r2SCAN meta-GGA gives Bi migration by the vacancy mechanism in HfB2 [P6/mmm] (on Hf's site, paired with a vacancy of Hf) (remark: not checked against measurements; an upper bound; activation energies built on it missed their lab check) an in-plane migration barrier, (001) plane of 5.83 eV, an upper bound on the migration barrier for three-dimensional diffusion of 8.96 eV and an energy of the highest solute–vacancy exchange transition state above the lowest-energy solute–vacancy pair of 1.15 eV.